Computed values

1. nitrogen on the oxygen site with added hydrogen near the interface of a-SiO$_2$ on a-InGaZnO$_4$, 1.3 Å into the amorphous InGaZnO4 from interface 1: HSE (remark: one site in one model; shallow levels aren't counted; the passivant doesn't stay bonded at the defect; includes a wider rearrangement of the stack; a more oxidized form may be more stable) stable charge with the Fermi level at the VBM of amorphous InGaZnO4 6 e, stable charge with the Fermi level at the CBM of amorphous InGaZnO4 0.00 e
2. interstitial N near the interface of amorphous Al2O3 on amorphous InGaZnO4, 1.1 Å into the amorphous InGaZnO4 from interface 1, bonded to 1 Ga + 2 O at charge +3, bonded to 1 Al + 1 Ga + 1 O + 1 Zn at charge -1: HISS (remark: one site in one model; shallow levels aren't counted; a more oxidized form may be more stable) stable charge with the Fermi level at the VBM of amorphous InGaZnO4 3 e, stable charge with the Fermi level at the CBM of amorphous InGaZnO4 -1 e
3. a Ga vacancy with added H near the interface of amorphous HfO2 on amorphous InGaZnO4, 1.0 Å into the amorphous InGaZnO4 from interface 1: TASK (remark: one site in one model; shallow levels aren't counted; the defect moves or rebonds away from this site; includes a wider rearrangement of the stack; a broken-symmetry spin state; its depth differs with its charge) stable charge with the Fermi level at the VBM of amorphous InGaZnO4 4 e, stable charge with the Fermi level at the CBM of amorphous InGaZnO4 -2 e